{"compound": "FeHf(BO3)2", "space_group": "P-1", "method": "PBE", "density [g/cm³]": 5.68, "energy above competing phases [meV/atom]": 62, "cohesive energy [eV/atom]": 6.64}
{"compound": "AgH2F4", "space_group": "P21/c", "method": "r2SCAN", "density [g/cm³]": 4.11, "energy above competing phases [meV/atom]": 14, "cohesive energy [eV/atom]": 3.08}
{"compound": "TiMn2Pt3Sb3", "space_group": "Cc, monoclinic", "method": "r2SCAN", "density [g/cm³]": 10.18, "energy above competing phases [meV/atom]": -2, "cohesive energy [eV/atom]": 4.70, "states at Fermi level [per eV per atom]": 0.22}
{"compound": "K2NiCoCl6", "space_group": "P21/c", "method": "r2SCAN+U+rVV10", "density [g/cm³]": 3.06, "energy above competing phases [meV/atom]": 28}
{"compound": "CsNbF6", "space_group": "P63mc, hexagonal", "method": "PBE", "density [g/cm³]": 1.85, "energy above competing phases [meV/atom]": 34, "cohesive energy [eV/atom]": 5.00}
{"compound": "CeNiBi", "space_group": "F-43m, cubic", "method": "r2SCAN", "density [g/cm³]": 9.32, "energy above competing phases [meV/atom]": 71, "cohesive energy [eV/atom]": 4.36, "states at Fermi level [per eV per atom]": 0.17}
{"compound": "MnSe2", "space_group": "Pnnm, orthorhombic", "method": "r2SCAN", "density [g/cm³]": 5.28, "energy above competing phases [meV/atom]": 74, "cohesive energy [eV/atom]": 3.36}
{"compound": "Bi5Al3Br12", "space_group": "R32, rhombohedral", "method": "r2SCAN+D4", "density [g/cm³]": 4.63}
{"compound": "Li2IrGa", "space_group": "F-43m, cubic", "method": "r2SCAN", "density [g/cm³]": 8.74, "energy above competing phases [meV/atom]": -8, "cohesive energy [eV/atom]": 3.73, "states at Fermi level [per eV per atom]": 0.27}
{"compound": "RbCrH2O", "space_group": "R-3m, rhombohedral", "method": "r2SCAN", "density [g/cm³]": 3.89, "cohesive energy [eV/atom]": 3.29}
{"compound": "LiCo(SO4)2", "space_group": "C2/m, monoclinic", "method": "PBE+U", "density [g/cm³]": 2.97}
{"compound": "CaIrIn2", "space_group": "Cmcm", "method": "r2SCAN", "density [g/cm³]": 8.57, "energy above competing phases [meV/atom]": -38, "cohesive energy [eV/atom]": 4.06, "states at Fermi level [per eV per atom]": 0.49}
{"compound": "KNaZrF6", "space_group": "P312, trigonal", "method": "PBE", "density [g/cm³]": 2.93, "energy above competing phases [meV/atom]": 15, "cohesive energy [eV/atom]": 5.05}
{"compound": "Pr2MgGe2", "space_group": "P4/mbm, tetragonal", "method": "PBE", "density [g/cm³]": 5.95, "energy above competing phases [meV/atom]": -27, "states at Fermi level [per eV per atom]": 0.40}
{"compound": "Th7Ag3", "space_group": "P63mc", "system": "no spin", "method": "r2SCAN", "density [g/cm³]": 10.87, "cohesive energy [eV/atom]": 5.00, "states at Fermi level [per eV per atom]": 1.084}
{"compound": "TeO3", "space_group": "R-3, rhombohedral", "system": "nonmagnetic calculation", "measured": "TeO3 (α): density = 5.08 g/cm³", "method": "r2SCAN+U", "density [g/cm³]": 5.00}
{"compound": "LaPdAu", "space_group": "Pnma, orthorhombic", "method": "r2SCAN", "density [g/cm³]": 10.88, "energy above competing phases [meV/atom]": 11, "cohesive energy [eV/atom]": 4.70, "states at Fermi level [per eV per atom]": 0.46}
{"compound": "Na4FeO5", "space_group": "I4, tetragonal", "method": "r2SCAN+U", "density [g/cm³]": 3.14}
{"compound": "ordered AgTe0.5S1.5", "space_group": "P-1, triclinic", "method": "r2SCAN+rVV10", "density [g/cm³]": 5.66, "energy above competing phases [meV/atom]": 14, "cohesive energy [eV/atom]": 3.08}
{"compound": "half-Heusler LiMgSb", "space_group": "F-43m, cubic", "method": "r2SCAN", "density [g/cm³]": 3.48, "energy above competing phases [meV/atom]": -85, "cohesive energy [eV/atom]": 2.64}
{"compound": "CsNa2Pb2Cl7", "space_group": "I4/mmm, tetragonal", "method": "r2SCAN", "density [g/cm³]": 3.76, "energy above competing phases [meV/atom]": 49, "cohesive energy [eV/atom]": 3.21}
{"compound": "AuGaBr4", "space_group": "C2221", "method": "r2SCAN", "density [g/cm³]": 4.43, "energy above competing phases [meV/atom]": 23, "cohesive energy [eV/atom]": 2.59}
{"compound": "Zn2Sn2AsP3", "space_group": "R3m", "method": "r2SCAN", "density [g/cm³]": 4.78, "energy above competing phases [meV/atom]": 50, "cohesive energy [eV/atom]": 3.03}
{"compound": "NiAsP", "space_group": "Pmn21, orthorhombic", "method": "r2SCAN", "density [g/cm³]": 6.08, "cohesive energy [eV/atom]": 3.97, "states at Fermi level [per eV per atom]": 0.317}
{"compound": "hexagonal Laves phase ZrV2", "system": "nonmagnetic calculation", "measured": "ZrV2 (Fd-3m): density = 6.4 g/cm³", "method": "r2SCAN", "density [g/cm³]": 6.51, "cohesive energy [eV/atom]": 4.95, "states at Fermi level [per eV per atom]": 1.67}
{"compound": "ordered Na0.5Li1.5CoGa3", "space_group": "P6/mmm, hexagonal", "system": "nonmagnetic calculation", "method": "r2SCAN", "density [g/cm³]": 5.55, "cohesive energy [eV/atom]": 2.85, "states at Fermi level [per eV per atom]": 0.412}
{"compound": "GdMgAg", "space_group": "P-62m, hexagonal", "method": "PBE", "density [g/cm³]": 6.56, "energy above competing phases [meV/atom]": -47, "cohesive energy [eV/atom]": 2.86, "states at Fermi level [per eV per atom]": 1.00}
{"compound": "Rh3Zn5", "space_group": "Cmmm", "method": "r2SCAN+rVV10", "density [g/cm³]": 9.98, "energy above competing phases [meV/atom]": 3, "cohesive energy [eV/atom]": 3.67, "states at Fermi level [per eV per atom]": 0.23}
{"compound": "Sr2FeH6", "space_group": "Fm-3m, cubic", "method": "r2SCAN", "density [g/cm³]": 3.88, "energy above competing phases [meV/atom]": -140, "cohesive energy [eV/atom]": 3.05}
{"compound": "PbHgF8", "space_group": "P4/mbm, tetragonal", "method": "r2SCAN", "density [g/cm³]": 6.26, "cohesive energy [eV/atom]": 2.58}
{"compound": "V3SiB4", "space_group": "Pmmm, orthorhombic", "method": "PBE", "density [g/cm³]": 5.19, "energy above competing phases [meV/atom]": 81, "cohesive energy [eV/atom]": 6.37, "states at Fermi level [per eV per atom]": 0.50}
{"compound": "NbPtB", "space_group": "Cmcm", "method": "r2SCAN", "density [g/cm³]": 13.06, "cohesive energy [eV/atom]": 6.87, "states at Fermi level [per eV per atom]": 0.376}